DFT results

In4AlSb2As3 [#160] | MACE-MPA-0 (machine-learned potential) | C44: 17.27 GPa | isotropic Poisson ratio (VRH): 0.317 | Vickers hardness H_V from an empirical formula: 3.037 GPa | longitudinal sound velocity v_l (polycrystalline): 3.834 km s⁻¹ | v_t (polycrystal): 1.984 km s⁻¹ | Debye temperature from elastic wave velocities: 210.4 K
Al5InNP3As2 [Pm] | SOGGA11 | formation energy: -0.53 eV/atom
AuTaBr6 [#148], at 2 GPa | GLLB-SC | average electron effective mass: 0.75 m_0
Cs4Ge2Cl4IBr3 [#38] | DFT-PBEsol | average electron effective mass: 0.25 m_0
CrPt3 [#194] | DFT (LDA) (remark: doubtful: it includes the strain energy of another functional's geometry) | formation energy: -0.14 eV/atom
Cr2Ru [#227], at 3 GPa | SCAN | cell volume per atom: 11.7 Å^3/atom
Ti2NbSb [#123] | PET-OMat-S (machine-learned potential) | cell volume per atom: 18.3 Å^3/atom
FeCoIn [#107] | DFT (LDA) | K_0: 161 GPa
Pt5Co2SiGe3 [#156] | DFT (r2SCAN) (remark: doubtful: it includes the strain energy of another functional's geometry) | formation energy: -0.18 eV/atom
Ti2W3Ni [#5], at 8 GPa | DFT (r2SCAN) | longest center-to-vertex distance in the Ti coordination polyhedron: 2.985 Å | volumetric change: -3.457 %
stannite Ag2ZnSnS4 | r²SCAN+D3(BJ) | calculated E_g (direct): 0.657 eV
K2LiP [Cmcm] | DFT-PBEsol | formation energy: -0.38 eV/atom